At the hybrid DFT (HSE06) level, a Ge dangling bond with three Ge back-bonds in the near-interface region of Ge(001) covered by Al2O3 (0.6 Å into the Ge from interface 2, the lower (001) face of Ge against Al2O3, total charge 0, reaction: among the atoms of Ge• + HCl, a step that breaks O-Al, Al-Cl, O-H and Al-Cl and forms Ge-Cl, Ge-H and Al-O) (remark: one path at one site in one model; not checked against measurements) shows an EIS − E(DB⁰) − E(HCl, gas) of -1.07 eV and an EFS relative to neutral DB + HCl(g) of 1.03 eV.